First-principles data

We ran r2SCAN + spin-orbit coupling on tetragonal Co2Si3 (space group P-4c2, no. 116) and found that its magnetic anisotropy constant K is 0.0060 MJ/m³ and its magnetocrystalline anisotropy energy is 0.0011 meV per magnetic atom.
We ran r2SCAN + spin-orbit coupling on TaV2Co5 (space group I4/mmm) and found that its magnetic anisotropy constant K is 0.35 MJ/m³, its magnetocrystalline anisotropy energy is 0.030 meV per magnetic atom, its anisotropy field is 0.91 T, its magnetic hardness parameter √(K/(μ₀M_s²)) is 0.69 and its theoretical limit of the magnetic energy product (BH)_max is 182 kJ/m³.
We ran r2SCAN + spin-orbit coupling on tetragonal Bi2Ni7MnAs2 (space group I4/mmm, no. 139) and found that its magnetic anisotropy constant K is -0.30 MJ/m³ and its magnetocrystalline anisotropy energy is -0.35 meV per magnetic atom.
We ran r2SCAN + spin-orbit coupling on tetragonal Ga2Co2SrB (space group P4/mmm, no. 123) and found that its magnetic anisotropy constant K is 0.12 MJ/m³ and its magnetocrystalline anisotropy energy is 0.034 meV per magnetic atom.
When monoclinic CrZnO3 (space group C2/c, no. 15) is calculated with r2SCAN + spin-orbit coupling, the magnetic anisotropy constant K is 0.018 MJ/m³ and the magnetocrystalline anisotropy energy is 0.0058 meV per magnetic atom.
We ran r2SCAN + spin-orbit coupling on tetragonal GaCoMg2Ba (space group P4/mmm, no. 123) and found that its magnetic anisotropy constant K is -0.11 MJ/m³ and its magnetocrystalline anisotropy energy is -0.084 meV per magnetic atom.
We ran r2SCAN + spin-orbit coupling on orthorhombic Pt3Ni3Co2 (space group Pmmm, no. 47) and found that its magnetic anisotropy constant K is 0.63 MJ/m³, its magnetocrystalline anisotropy energy is 0.079 meV per magnetic atom, its anisotropy field is 1.7 T, its magnetic hardness parameter √(K/(μ₀M_s²)) is 0.98 and its theoretical limit of the magnetic energy product (BH)_max is 164 kJ/m³.
When tetragonal PdFeY2C (space group P4/mmm, no. 123) is calculated with r2SCAN + spin-orbit coupling, the magnetic anisotropy constant K is -0.21 MJ/m³ and the magnetocrystalline anisotropy energy is -0.12 meV per magnetic atom.
We ran r2SCAN + spin-orbit coupling on Cu2MnAlSe4 (space group I-4) and found that its magnetic anisotropy constant K is -0.074 MJ/m³ and its magnetocrystalline anisotropy energy is -0.081 meV per magnetic atom.
When hexagonal AlMn2TiC2 (space group P6_3/mmc, no. 194) is calculated with r2SCAN + spin-orbit coupling, the magnetic anisotropy constant K is -0.89 MJ/m³ and the magnetocrystalline anisotropy energy is -0.18 meV per magnetic atom.
We ran r2SCAN + spin-orbit coupling on hexagonal elemental manganese (Mn) (space group P6_3/mmc, no. 194) and found that its magnetic anisotropy constant K is -0.49 MJ/m³ and its magnetocrystalline anisotropy energy is -0.041 meV per magnetic atom.
We ran r2SCAN + spin-orbit coupling on orthorhombic Fe2Se (space group Cmcm, no. 63) and found that its magnetic anisotropy constant K is 0.62 MJ/m³ and its magnetocrystalline anisotropy energy is 0.097 meV per magnetic atom.
We ran r2SCAN + spin-orbit coupling on tetragonal Ir2MnTi (space group P4/mmm, no. 123) and found that its magnetic anisotropy constant K is 0.10 MJ/m³ and its magnetocrystalline anisotropy energy is 0.036 meV per magnetic atom.
We ran r2SCAN + spin-orbit coupling on monoclinic Cr3O8 (space group C2/m, no. 12) and found that its magnetic anisotropy constant K is 0.058 MJ/m³ and its magnetocrystalline anisotropy energy is 0.050 meV per magnetic atom.
When tetragonal CuCoAs (space group P4/nmm, no. 129) is calculated with r2SCAN + spin-orbit coupling, the magnetic anisotropy constant K is -0.41 MJ/m³.
We ran r2SCAN + spin-orbit coupling on tetragonal Au2MnNb (space group P4/mmm, no. 123) and found that its magnetic anisotropy constant K is 0.32 MJ/m³ and its magnetocrystalline anisotropy energy is 0.13 meV per magnetic atom.
When orthorhombic CrTiB3 (space group Cmcm, no. 63) is calculated with r2SCAN + spin-orbit coupling, the magnetic anisotropy constant K is 0.21 MJ/m³ and the magnetocrystalline anisotropy energy is 0.056 meV per magnetic atom.
When tetragonal Cu3MnTi8 (space group P4/mmm, no. 123) is calculated with r2SCAN + spin-orbit coupling, the magnetic anisotropy constant K is -0.023 MJ/m³ and the magnetocrystalline anisotropy energy is -0.027 meV per magnetic atom.
When rhombohedral Mn4CaSe8 (space group R-3m, no. 166) is calculated with r2SCAN + spin-orbit coupling, the magnetic anisotropy constant K is -0.26 MJ/m³ and the magnetocrystalline anisotropy energy is -0.13 meV per magnetic atom.
We ran r2SCAN + spin-orbit coupling on tetragonal RhCrTi2 (space group P4/mmm, no. 123) and found that its magnetic anisotropy constant K is 0.17 MJ/m³ and its magnetocrystalline anisotropy energy is 0.062 meV per magnetic atom.
When orthorhombic MnWP (space group Pnma, no. 62) is calculated with r2SCAN + spin-orbit coupling, the magnetic anisotropy constant K is 3.37 MJ/m³ and the magnetocrystalline anisotropy energy is 0.79 meV per magnetic atom.
When tetragonal GaZn3Ni12 (space group P4/mmm, no. 123) is calculated with r2SCAN + spin-orbit coupling, the magnetic anisotropy constant K is -0.084 MJ/m³ and the magnetocrystalline anisotropy energy is -0.0077 meV per magnetic atom.
We ran r2SCAN + spin-orbit coupling on NiIr2Zn (space group C2/m) and found that its magnetic anisotropy constant K is 1.90 MJ/m³, its magnetocrystalline anisotropy energy is 0.63 meV per magnetic atom, its anisotropy field is 18 T, its magnetic hardness parameter √(K/(μ₀M_s²)) is 5.86 and its theoretical limit of the magnetic energy product (BH)_max is 14 kJ/m³.
We ran r2SCAN + spin-orbit coupling on hexagonal Bi2VZr3Hf3 (space group P-62m, no. 189) and found that its magnetic anisotropy constant K is 0.022 MJ/m³ and its magnetocrystalline anisotropy energy is 0.028 meV per magnetic atom.